We ran r2SCAN with semicore states on an O atom (bonded to 2 In and 2 Zn at 1.94 to 2.18 Å) in InGaZnO<sub>4</sub> (amorphous, quench rate = 270 K/ps) (defect-free, quenched sample 6) (remark: such values missed their lab check; a learned potential made the glass) and found that its ¹⁷O quadrupolar coupling constant C_Q is 2.49 MHz.
When interstitial O in amorphous In-Ga-Zn oxide (In:Ga:Zn = 2:1:2) (at a site where it rests at charge 0 as a peroxide ion, with O bonded to Ga at 2.05 Å, In at 2.24 Å, and O bonded to Ga at 1.91 Å, In at 2.21 Å, Fermi level at the conduction band minimum, against ½O2) is calculated with HSE06 (remark: a learned potential made the glass; not checked against measurements, and a related check on crystals missed; one site in one model), the energy of formation for charge state 0 is 1.06 eV and the energy of formation for charge state -2 is -0.35 eV.
We ran r2SCAN+rVV10 on a surface Mo atom (bonded to H and 10 Mo; level with the adsorbate-free surface's top heavy atom; one of 3 alike) beside the adsorbed product of the step aniline → NHPh* + H* (aniline dissociates at a bond to H) on clean (110) surface of molybdenum (coverage 0.89 per nm²) (remark: the product may have lower forms) and found that its Mo-H bond distance is 1.94 Å, its lower end of the Mo–Mo bond-length range is 2.60 Å and its upper end of the Mo–Mo bond-length range is 3.14 Å.
When the Os monomer on monolayer MoS<sub>2</sub> is calculated with r2SCAN+rVV10, the adatom–S bond length (shortest) at the lowest-barrier diffusion transition state is 2.26 Å, the adatom z coordinate at the saddle point of the easiest hop, with the clean surface's topmost atom at z = 0 is 1.49 Å, the q<sub>Bader</sub> at the saddle point of the easiest hop is 0.36 e and the size of the adatom's Hirshfeld spin moment at the activated state of the easiest hop is 1.21 μ_B.